Simulation summary

r²SCAN+U+rVV10 run on scacchite (MnCl2) (R-3m) finished: mass density = 3.05 g/cm³, energy relative to competing phases = -207 meV/atom; vs observed: density 2.98 g/cm³ (hexagonal, 298 K)
r²SCAN+rVV10 run on CdPO₃ (#148) finished: calculated direct band gap = 2.25 eV
DFT-PBE run on GdPtSi (#62) finished: heat of formation = -1.2 eV atom⁻¹
r²SCAN+U run on TiCl₂F (#131) (remark: the magnetic order is undecided) finished: magnetic moment = 0.2 μB/atom
DFT-r2SCAN run on Ca₂Fe₃O₈ (#2) finished: heat of formation = -2.1 eV atom⁻¹
DFT-r2SCAN run on CuZnAlS₃ (#20) finished: atomic volume = 19 A^3/atom
HSE06+D3 run on LiAuS (Cmcm) finished: heat of formation = -0.7 eV atom⁻¹
HSEsol run on CsCaBi (P-62m) finished: atomic volume = 42 A^3/atom
r²SCAN+rVV10 run on KBeP (P4/nmm) finished: bulk modulus B_0 = 33 GPa
DFT-PBE run on Ir₃Sn (#221) finished: atomic volume = 16 A^3/atom
r²SCAN+U run on CaMoF₆ (#225) finished: maximum magnetic moment on an individual atom = 1.10 μ_B, μ_0M_s = 0.00 T, energy by which FM order is favored over the best competing order = -1 meV per magnetic atom
DFT-r2SCAN run on CuZnGeO₄ (#49) finished: current spin polarization along the optimal direction = 0.0 %, maximum altermagnetic spin splitting = 0.00 eV, average AM spin splitting = 0.000 eV, energy gain of the most stable altermagnetic configuration over the lowest non-altermagnetic one = -0.6 meV per magnetic atom
DFT-r2SCAN run on bcc tellurium(VI) fluoride finished: heat of formation = -2.2 eV atom⁻¹
r²SCAN+rVV10 run on KCoO2 (P41212) finished: mass density = 3.62 g/cm³, energy relative to competing phases = 47 meV/atom, cohesive energy per atom = 4.38 eV atom⁻¹; vs observed: KCoO2 (tetragonal, P4/nmm): density 3.65 g/cm³ (powder, directly measured, not X-ray density)
DFT-r2SCAN run on Gd2ZnSb4 (I-4m2) finished: atomic volume = 27 A^3/atom
r²SCAN+rVV10 run on SrBi₂Te₄ (#166) finished: calculated band-gap energy = 0.9 eV